DFT results

## adsorbate-free hexagonal La₂O₃(0001), O atom (bonded to C, and to 2 La of the surface) of intact adsorbed HCOOH, 0.83 nm⁻² coverage
r2SCAN ΔSCF on r2SCAN+rVV10 geometries results
remark: not checked against measurements; at best metastable, as a reacted form is lower; a bond of the surface opens; a little less sure, as it converged slowly
O 1s binding energy shift relative to O bonded to C in gas-phase HCOOH: -3.72 eV
final-state component ΔE_final of the O 1s shift from O bonded to C in HCOOH gas: -2.32 eV

## amorphous In-Ga-O with In:Ga = 2:1, O atom (of a hydroxyl; neighbours In at 2.16 Å (which has 5 O), In at 2.21 Å (6 O); H at 0.971 Å; 0.97 Å from the defect) at interstitial H (charge -1; as a hydroxyl; nearest metals In at 2.8 Å, In at 2.9 Å, Ga at 2.9 Å, In at 3.0 Å and In at 3.1 Å)
LAK ΔSCF on r2SCAN geometries results
remark: a learned potential made the glass; metals trap two of the electrons, and in HSE06 such forms are almost never as stable as charge +1; includes a lasting rearrangement of the glass; without the cell's charged background, about 0.2 eV higher per unit of positive charge
O 1s chemical shift in binding energy, referenced to the average of all O sites in the defect-free film: 1.49 eV

## 4H-SiC slab with SiO₂-covered polar surfaces, O atom (bonded to 2 Si at 1.64 to 1.66 Å with an angle of 163°; 3.5 Å from the defect's centre; 1.0 Å into the amorphous SiO2 from the interface at the Si face (0001) of 4H-SiC) at an O vacancy with added F (charge +1; 0.9 Å into the amorphous SiO2 from the interface at the Si face (0001) of 4H-SiC) in a stack
r2SCAN ΔSCF on HSE06 geometries results
remark: atoms' shifts narrowly missed their lab check; one small model of the interface
E_B − ⟨E_B⟩ for O 1s (average taken inside the amorphous SiO₂ without the defect): -0.04 eV

## monoclinic HfO2 (P21/c), interstitial Co, charge -1, atom: O with 1 Co at 1.88 Å and 3 Hf at 2.07 to 2.18 Å, 1.9 Å from the defect
r2SCAN ΔSCF results
remark: such values missed their lab check
O 1s XPS chemical shift vs. the equivalent site in the defect-free crystal: 0.48 eV
ΔE_B(O 1s) relative to the perfect-crystal O site average: 0.23 eV
O 1s BE shift due to initial-state effects, relative to the same lattice site in the pristine bulk: 0.58 eV
screening contribution to the O 1s binding-energy shift with respect to the corresponding site in the pristine crystal: -0.10 eV

## amorphous InGaZnO_x (In/Ga/Zn molar ratio 1/4/1), O atom (of a hydroxyl; neighbours Ga at 1.91 Å (which has 4 O), Zn at 2.19 Å (4 O), In at 2.37 Å (6 O); H at 0.989 Å; 0.99 Å from the defect) at interstitial H (charge +1; as a hydroxyl; nearest metals Ga at 2.3 Å, Zn at 2.3 Å, Ga at 2.4 Å, Ga at 2.5 Å and In at 2.8 Å)
r2SCAN ΔSCF results
remark: a learned potential made the glass; without the cell's charged background, about 0.2 eV higher per unit of positive charge
O 1s chemical shift in binding energy, referenced to the average of all O sites in the defect-free film: 1.44 eV

## m-HfO₂(001) on a-SiO₂, O atom (bonded to 2 Si at 1.62 to 1.64 Å with an angle of 146°; 1.8 Å from the defect's centre; 2.6 Å into the amorphous SiO2 from the interface) at interstitial H (charge +1; 1.7 Å into the amorphous SiO2 from the interface) in a stack
PBEsol ΔSCF on HSE06 geometries results
remark: atoms' shifts narrowly missed their lab check; one small model of the interface; includes this model's interface dipole
shift in the oxygen 1s binding energy from its average in the interior of the monoclinic HfO₂ in the structure without the defect: 2.41 eV
initial-state contribution to the O 1s core-level shift relative to the average line inside defect-free monoclinic HfO₂: 1.04 eV
O 1s ΔBE, final-state part (ref. mean line inside defect-free m-HfO₂): 1.37 eV

## orthorhombic Hf₀.₅Zr₀.₅O₂ capacitor with W(001) electrodes and 6.0 excess oxygen atoms per nm², O atom (bonded to 1 W at 1.94 Å and 2 Zr at 2.13 to 2.18 Å; 3.2 Å from the defect's centre; 2.0 Å into the orthorhombic Hf0.5Zr0.5O2 from the electrode's outer plane that the polarization points towards) at interstitial N (in the electrode's outer plane that the polarization points towards) in a stack
r2SCAN ΔSCF results
remark: atoms' shifts narrowly missed their lab check; one small model of the interface; the stack has a lower, rebuilt form; atoms move off their sites
O 1s core-level shift relative to the same atom in the defect-free structure: 0.19 eV

## hydroxylated monoclinic ZrO2(-111), with 4.5 bridging OH per nm², O atom (bonded to C and Si, and to Zr of the surface; accepting an H bond from O; one of 3 alike) of intact adsorbed Si(nPr)(OMe)3, coverage 0.75 per nm²
r2SCAN ΔSCF on r2SCAN+rVV10 geometries results
remark: not checked against measurements; a bond of the surface opens
core-level O 1s binding-energy shift (relative to O bonded to C and Si in gaseous Si(nPr)(OMe)3): -0.36 eV
initial-state part of the O 1s shift (relative to O bonded to C and Si in gaseous Si(nPr)(OMe)3): 1.21 eV
final-state (screening) part of the O 1s shift (relative to O bonded to C and Si in gaseous Si(nPr)(OMe)3): -1.57 eV

## amorphous SiO₂ slab with 2.1 –OSiMe3/nm² and 2.1 OH/nm² on its surface, O atom (in C7H6O; bonded to C, and to Si of the surface) of reacted benzaldehyde (turned into C8H9O (with CH3 from the slab, on Si)), 0.69 nm⁻² coverage
r2SCAN ΔSCF on r2SCAN+rVV10 geometries results
remark: not checked against measurements; one small patch, and a learned potential made the glass; the surface is metastable, as it has a lower form; other products may be lower
core-level O 1s binding-energy shift (relative to O bonded to C in gaseous benzaldehyde): -0.62 eV
initial-state part of the O 1s shift (relative to O bonded to C in gaseous benzaldehyde): -0.13 eV
final-state (screening) part of the O 1s shift (relative to O bonded to C in gaseous benzaldehyde): -0.49 eV

## SiO2 on Si(001) (model 3), O atom (bonded to 2 Si at 1.64 Å with an angle of 129°; 2.5 Å from the defect's centre; 1.8 Å into the Si from the interface) at a regular Si-Si bond with added NH (charge 0; 1.2 Å into the Si from the interface) in a stack
HSE06 ΔSCF results
remark: atoms' shifts narrowly missed their lab check; one small model of the interface
O 1s core-level shift relative to the same atom in the defect-free structure: 0.13 eV

## amorphous SiO2 on amorphous InGaZnO4 (model 2), O atom (bonded to 2 Si at 1.64 to 1.65 Å with an angle of 113°; 3.2 Å from the defect's centre; 5.2 Å into the amorphous SiO2 from the interface) at an O vacancy with added H (charge +1; 5.7 Å into the amorphous SiO2 from the interface) in a stack
HSE06 ΔSCF results
remark: atoms' shifts narrowly missed their lab check; one small model of the interface
O 1s core-level shift relative to the same atom in the defect-free structure: 0.79 eV

## amorphous form of InGaZnO₄, O atom (neighbours Ga at 1.82 Å (which has 4 O), Ga at 1.89 Å (4 O), In at 2.12 Å (6 O); 2.58 Å from the defect) at interstitial H (charge -1; as H on metal; nearest metals Ga at 1.7 Å, Zn at 1.7 Å, Zn at 2.7 Å, Ga at 3.3 Å and Ga at 3.3 Å)
HSE06 ΔSCF on r2SCAN geometries results
remark: not checked against measurements; a learned potential made the glass; usually not the lowest form at this charge; includes a lasting rearrangement of the glass; without the cell's charged background, about 0.2 eV higher per unit of positive charge
O 1s chemical shift in binding energy, referenced to the average of all O sites in the defect-free film: -0.14 eV

## amorphous Al₂O₃ with an amorphous ZrO₂ overlayer, O atom (bonded to 3 Zr at 2.07 to 2.24 Å; 2.3 Å from the defect's centre; 4.7 Å into the amorphous ZrO2 from the other interface) at an O vacancy (charge +2; 5.5 Å into the amorphous ZrO2 from the interface) in a stack
r2SCAN ΔSCF on HSE06 geometries results
remark: atoms' shifts narrowly missed their lab check; one small model of the interface; includes a wider rearrangement of the stack
O 1s core-level shift relative to the same atom in the defect-free structure: 0.57 eV

## amorphous In-Ga-O with In:Ga = 1:1, O atom (of those within 4 Å) whose 1s level changes most at interstitial H (charge -1)
HSE06 ΔSCF on r2SCAN geometries results
remark: not checked against measurements; a learned potential made the glass; without the cell's charged background, about 0.2 eV higher per unit of positive charge; some sites include a lasting rearrangement of the glass; most sites probably have a lower form
chemical shift of the O 1s binding energy with respect to its average in the defect-free film, averaged over the 5 O atoms bound to 3 In and 1 Ga: -0.38 eV
chemical shift of the O 1s binding energy with respect to its average in the defect-free film, averaged over the 11 O atoms bound to 1 In and 2 Ga: -0.22 eV

## amorphous In₃GaZn₂O₈ with an amorphous HfO₂ overlayer, O atom (bonded to 1 H at 0.98 Å and 2 Hf at 2.22 to 2.32 Å; bonded to the added H; 5.7 Å into the amorphous HfO2 from the interface) at interstitial H (charge +1; 5.6 Å into the amorphous HfO2 from the interface) in a stack
PBEsol ΔSCF on HSE06 geometries results
remark: atoms' shifts narrowly missed their lab check; one small model of the interface
E_B − ⟨E_B⟩ for O 1s (average taken inside the amorphous HfO₂ without the defect): 1.56 eV
ΔE_init(O 1s) relative to the mean binding energy inside defect-free a-HfO₂: 1.01 eV
O 1s final-state shift, referenced to the mean peak position in the interior of the pristine amorphous HfO₂: 0.55 eV

## amorphous InGaZnO_x (In/Ga/Zn molar ratio 1/2/1), O atom (of a hydroxyl; neighbours In at 2.16 Å (which has 5 O), In at 2.24 Å (5 O), In at 2.65 Å (5 O); H at 0.974 Å; 0.97 Å from the defect) at an O vacancy holding two H (charge +2; as one H on metal and a hydroxyl; the missing O was bonded to 2 In, 1 Ga and 1 Zn; nearest metals Zn at 2.0 Å, In at 2.2 Å, In at 2.3 Å, Ga at 2.5 Å and In at 3.4 Å)
r2SCAN ΔSCF results
remark: a learned potential made the glass; without the cell's charged background, about 0.2 eV higher per unit of positive charge
O 1s chemical shift in binding energy, referenced to the average of all O sites in the defect-free film: 1.87 eV

## amorphous InGaZnO_x (In/Ga/Zn molar ratio 1/1/2), O atom (of a hydroxyl; neighbours In at 2.18 Å (which has 6 O), In at 2.19 Å (6 O); H at 0.970 Å; 0.97 Å from the defect) at interstitial H (charge +1; as a hydroxyl; nearest metals In at 2.7 Å, In at 2.8 Å, Zn at 2.9 Å, Zn at 2.9 Å and Ga at 3.1 Å)
r2SCAN ΔSCF results
remark: a learned potential made the glass; without the cell's charged background, about 0.2 eV higher per unit of positive charge
O 1s chemical shift in binding energy, referenced to the average of all O sites in the defect-free film: 0.97 eV

## α-alumina, Ga_Al–Zr_Al complex, charge +1, atom: O with 2 Al at 1.87 to 1.88 Å, 1 Ga at 2.10 Å and 1 Zr at 2.14 Å, 2.1 Å from the defect
HSE06 ΔSCF on r2SCAN geometries results
remark: such values missed their lab check
ΔBE(O 1s) vs. defect-free bulk: 0.31 eV

## clean Ni(111) surface, O atom (in C5MoO5; bonded to C and Mo) of reacted Mo(CO)6 (split into C5MoO5 (on Ni) and CO (on Ni)), 1.20 nm⁻² coverage
r2SCAN ΔSCF on r2SCAN+rVV10 geometries results
remark: not checked against measurements; other products may be lower
core-level shift (CLS) of O 1s, after addition of the surface's pre-adsorption work function, with respect to O bound to C in the free hexacarbonylmolybdenum(0) molecule: -3.78 eV
initial-state part of the O 1s shift (relative to O bonded to C in gaseous hexacarbonylmolybdenum, after adding the adsorbate-free surface's work function): -0.89 eV
final-state (screening) part of the O 1s shift (relative to O bonded to C in gaseous hexacarbonylmolybdenum, after adding the adsorbate-free surface's work function): -2.89 eV